DFT results

| Compound | Symmetry | Case | Theory | Remark | Result |
|---|---|---|---|---|---|
| MoO2Cl2/wz-ZnO(10-10), hydroxylated (terminal OH: 3.0 nm⁻², bridging OH: 3.0 nm⁻², H2O: 3.0 nm⁻²) | - | molecular adsorbate, areal density 0.75 nm⁻² | r²SCAN+rVV10 | at best metastable, as a reacted form is lower in r2SCAN+rVV10; a bond of the surface opens | shortest bond from adsorbate Mo to surface O 1.96 Å; shortest hydrogen bond (O-H···O, from the surface's H to the acceptor) 1.71 Å; largest change in Mo-Cl bond length on adsorption 0.238 Å; largest change in Mo-O bond length on adsorption 0.044 Å |
| H2O(ads) → OH(ads) + H(ads) on IrAl(110) with mixed Al/Ir termination | - | - | rev-vdW-DF2 | this method missed its lab check | activation barrier from the adsorbed reactant 0.49 eV; energy of the transition state relative to the gas-phase reactant -0.12 eV |
| gas-phase dissociation GeMe2F⁻ → GeMeF + CH3⁻ | - | - | ωB97M-V//ωB97X-D3(BJ) | not checked against measurements | dissociation energy at 0 K 3.30 eV |
| decomposition of surface-bound CHCCCH2CHCO to surface-bound CHCCCH2CHC and oxygen adatom on Rh(211) | - | - | harmonic transition-state theory on optB88-vdW//rev-vdW-DF2 | the same calculation in rev-vdW-DF2 missed its lab check on barriers | log10 of the forward rate constant in s⁻¹ (200 °C) 1.3; log10 of the forward rate constant in s⁻¹ (300 °C) 3.1; log10 of the forward rate constant in s⁻¹ (400 °C) 4.4; log10 of the backward rate constant in s⁻¹ (300 °C, per site at unit coverages) 0.2 |
| non-crystalline In–Ga–Zn oxide with [In]:[Ga]:[Zn] = 2:1:1 | - | O atom (of a hydroxyl; neighbours In at 2.16 Å (which has 5 O), In at 2.22 Å (6 O); H at 0.980 Å; 0.98 Å from the defect) at interstitial H (charge +1; as a hydroxyl; nearest metals Zn at 2.5 Å, In at 2.6 Å, In at 2.7 Å, In at 2.9 Å and In at 3.2 Å) | r²SCAN with a full core hole | such values missed their lab check; a learned potential made the glass | shift of the onset of the O K-edge absorption (relative to the same atom without the defect) 1.91 eV; shift of the centroid of the O K-edge absorption (relative to the same atom without the defect) 0.91 eV |
| gaseous InO2⁺ | - | singlet, cation of: indium dioxide | ωB97X-D3(BJ) | a ground state's spin is unsure | In-O distance (center to ligand) 1.929 Å; O-In-O angle 180 degrees |
| the gas-phase dissociative ionization e⁻ + tBu-amd → (CH3)3CNCNC(CH3)3 + CH3⁺ + 2 e⁻ | - | parent molecule: the neutral radical of the N,N'-di-tert-butylacetamidinato ligand | PBE0-D3(BJ)//ωB97X-D3(BJ) | not checked against measurements | thermochemical threshold energy at 0 K 10.67 eV |
| I-loss channel forming SiClI⁻ in DEA to gaseous SiClI2 | - | - | CCSD(T)//ωB97X-D3(BJ) | not checked against measurements | thermochemical threshold energy at 0 K -0.12 eV |
| β-phase Si3N4(0001) with 6.0 NH2 and 6.0 NH per square nanometre and H2Se adsorbed on it | - | coverage 0.67 per nm², reacted: split into SeH (unbound) and H (on N), 1 Se-H bond opened | ωB97M-V//r²SCAN+rVV10 | not checked against measurements; other products may be lower | reactive adsorption energy from the gas (negative if exothermic) -0.24 eV |
| AlN (wurtzite), Zn content 16.7% and V content 8.33% of cation sites | - | cell and ions relaxed to zero stress, single Al36Zn8V4N48 SQS cell | DFT-PBEsol | the gap is narrow, which makes responses unsure | longitudinal sound speed along c at open circuit 9.36 km/s |
| adsorbed CH2C(CH)CH2 on Al-terminated θ-CuAl2(001) | - | - | rev-vdW-DF2 | the surface itself rearranges | shortest bond from adsorbate C to surface Al 2.04 Å; longest C-H bond length within the adsorbate 1.11 Å; longest C-C bond length within the adsorbate 1.46 Å |
| dissociation of adsorbed CH into adsorbed C and H atoms on the Al/Sc-terminated Al3Sc(111) surface | - | - | harmonic transition-state theory on rev-vdW-DF2 | this method missed its lab check on barriers; an adsorbed atom has sunk below the surface | log10 of the backward rate constant in s⁻¹ (300 °C, per site at unit coverages) -2.3 |
| C2HF⁻(g) → C2H(g) + F⁻(g) | - | parent molecule: fluoroacetylene | ωB97M-V//ωB97X-D3(BJ) | not checked against measurements; the ion is at best metastable | dissociation energy at 0 K 2.14 eV |
| CH3C(CH)OH/Cu(111) | - | - | optB88-vdW//rev-vdW-DF2 | the same calculation in rev-vdW-DF2 missed its lab check | formation energy (against CH4(g), H2O(g) and H2(g)) 3.39 eV |
| clean Pt(111) surface | - | one impact of a neutral 14.3 eV Xe atom, projectile launched 45° from the normal, aimed to miss one top-layer platinum atom by 0.97 Å and another by 1.34 Å, 0 K substrate, depths taken from the highest host atom, negative above it | r²SCAN molecular dynamics | one trajectory, not a mean | distance from the projectile to its nearest atom (at 1.3 fs) 4.41 Å; distance from the projectile to its nearest atom (at 16.5 fs) 3.83 Å; distance from the projectile to its nearest atom (at 30.6 fs) 3.33 Å; distance from the projectile to its nearest atom (at 44.7 fs) 2.89 Å; distance from the projectile to its nearest atom (at 59 fs) 2.54 Å; distance from the projectile to its nearest atom (at 73.8 fs) 2.38 Å |
| Si(100)-(2×1) surface with every surface dimer terminated by one Cl per atom | - | etch step (*Si)SiCl3 → *SiCl + SiCl2(g) (SiCl2 leaving; once the site has reacted with 2 Cl2; Ge in place of one of the site's Si neighbours), 1.18 nm² slab cell | transition-state theory on r²SCAN+rVV10 | this method missed its lab check on barriers; includes the strain of a crowded layer | log10 of the rate constant of crossing the barrier in s⁻¹ (25 °C) -2.4; log10 of the rate constant of crossing the barrier in s⁻¹ (250 °C) 4.3; log10 of the rate constant of crossing the barrier in s⁻¹ (600 °C) 7.8 |
| the gas-phase dissociative ionization e⁻ + HfCl(OH)3 → HfCl(OH)2 + OH⁺ + 2 e⁻ | - | - | B2GP-PLYP-D3(BJ)//ωB97X-D3(BJ) | not checked against measurements | thermochemical threshold energy at 0 K 18.65 eV |
| alpha-Al2O3 | R-3c | P on Al's site, net spin 0 μB at charge 0 and 1 μB at charge -1 | DFT-r2SCAN | such values missed their lab check | relaxation energy (charge 0, from the geometry of charge -1) 2.28 eV; Huang Rhys factor (charge 0, from the geometry of charge -1) 41; effective phonon energy (charge 0, along the 0/-1 configuration coordinate) 50 meV; effective phonon energy (charge -1, along the 0/-1 configuration coordinate) 45 meV; emission width at 0 K (hole capture at charge -1) 0.63 eV |
| MgSiO3 in non-crystalline form | - | reaction Mg-O + H2O → Mg-OH + H-O of one molecule with one Mg-O bond, at one 1.97 Å bond picked for a low transition state and for a low product, with the attacked Mg bonded to 4 O, and the leaving O to 1 Si and 2 Mg at angles of 91° and 141° to the bond, in the product | r²SCAN+rVV10 | a learned potential made the glass; other bonds change too; the attacked bond doesn't fully break | distance from the attacked Mg to the leaving O 2.06 Å; distance from the attacked Mg to the molecule's O 1.90 Å; distance from the molecule's O to the transferred H 4.03 Å; distance from the leaving O to the transferred H 0.97 Å |
| a perfect crystal of bcc Mo | - | pulled normal to (321) at 0 K with the lateral lattice held and no shear, in its smallest cell, which allows no slip, tension positive | DFT-r2SCAN | - | normal stress (at 0% strain) -0.1 GPa; normal stress (at 3% strain) 11.5 GPa; normal stress (at 6% strain) 20.7 GPa; normal stress (at 9% strain) 27.9 GPa; normal stress (at 12% strain) 33.3 GPa; normal stress (at 15% strain) 37.1 GPa |
| Zn/Si co-doped zinc-blende GaN (8.33% Zn and 8.33% Si, as fractions of cation sites) | - | cell and ions relaxed to zero stress, single Ga40Zn4Si4N48 SQS cell | DFT-PBEsol | not checked against measurements | lattice constant a 4.475 Å |
| α-quartz silica | - | Hf_{Si}–O_{i} complex, q = -2, point group C1 | DFT-r2SCAN | - | bond length O-Si (at the defect) 1.689 Å; net spin moment 0 μB |
| aluminum nitride | P63mc | wurtzite, under hydrostatic tensile stress | DFT-PBEsol | - | hydrostatic tensile stress (at 12% mean linear strain) 34.5 GPa; hydrostatic tensile stress (at 14% mean linear strain) 35.5 GPa |
| B–Cd pair (neutral atoms, isolated) | - | screened-to-unscreened ratio of the internuclear potential, for the lowest state found | scalar-relativistic r²SCAN | not checked against measurements | screening function (0.125 Å apart) 0.395; screening function (0.15 Å apart) 0.345; screening function (0.2 Å apart) 0.272; screening function (0.25 Å apart) 0.215; screening function (0.3 Å apart) 0.170; screening function (0.35 Å apart) 0.135 |
| gas-phase dissociation TaCl4(dmae) → TaCl4 + dmae | - | dmae: 2-dimethylaminoethoxo | ωB97M-V//ωB97X-D3(BJ) | not checked against measurements | bond dissociation energy at 0 K 4.89 eV |
| m-Hf0.5Zr0.5O2 (-101) slab in vacuum (P21/c, 8 cation layers) | - | 3 HCl adsorbed on each side of the slab per 35 Å² cell, alternating Hf and Zr cation planes | r²SCAN+rVV10 | not checked against measurements | mean bond length of OH bound to 3 cations (at the surface) 2.29 Å; mean Bader charge of OH bound to 3 cations (at the surface) -0.71 e; mean bond length of H2O bound to 1 cation (at the surface) 2.19 Å; mean Bader charge of H2O bound to 1 cation (at the surface) -0.01 e |
| reaction Ti(C6H6)2* → Ti(cyclo[CCHCHCHCHCH])(C6H6)* + H* on Si-terminated C54-TiSi2(111) precovered with 15.4 Si per nm² | - | slab cell with a surface area of 1.82 nm² | optB88-vdW//rev-vdW-DF2 | the same calculation in rev-vdW-DF2 missed its lab check on clean surfaces' barriers; the barrier may be too high, as the path starts above the reactants' lowest state; the layer is metastable; the barrier may be too low, as DFT didn't follow the whole path | energy of the transition state relative to the gas-phase reactant -0.72 eV |
| monoclinic hafnium oxide | - | V_{Hf} center, charge -3, spin 1/2, about C1 symmetry, nucleus: Hf with 7 O at 2.05 to 2.25 Å, 4.05 Å from the atom with the most spin | DFT-HSE06 | this charge is never the stable one; the isotropic part lacks core polarization | isotropic ¹⁷⁷Hf hyperfine coupling a 11.6 MHz; axial ¹⁷⁷Hf hyperfine coupling b (A∥ = a + 2b) 2.45 MHz |
| S⁻ + MoCl⁺ ion-pair channel of gas-phase MoSCl under electron impact | - | - | CCSD(T)//ωB97X-D3(BJ) | not checked against measurements; some of this molecule's thresholds have a large triples correction | thermochemical threshold energy at 0 K 10.62 eV |
| gaseous AlMe(O2CH)⁺ | - | singlet, cation of: (formato)(methyl)aluminium | ωB97X-D3(BJ) | - | Al-C distance (center to ligand) 1.896 Å; Al-O distance (center to ligand) 1.840 Å; C-Al-O angle 144 degrees; O-Al-O angle 72 degrees |
| Be–O pair (neutral atoms, isolated) | - | head-on impact, CM-frame energies, lowest electronic state obtained | scalar-relativistic Hartree-Fock | not checked against measurements | distance of closest approach (at 1 eV) 1.059 Å; distance of closest approach (at 3 eV) 1.004 Å; distance of closest approach (at 10 eV) 0.892 Å; distance of closest approach (at 30 eV) 0.738 Å; distance of closest approach (at 100 eV) 0.504 Å; distance of closest approach (at 300 eV) 0.3178 Å |
| junction of two (111)-oriented face-centered cubic iridium crystals separated by 2 atomic planes of (110)-oriented body-centered cubic tantalum | - | stack listed bottom to top, 6:5:6 surface unit cells, maximum strain 0.9%, twist between close-packed rows of successive crystals 19° then 19°, leads twinned | DFT-r2SCAN | an idealized interface | interlayer spacing (between the Ta and the upper Ir) 2.30 Å; shortest Ta-Ir distance (between the Ta and the upper Ir) 2.51 Å |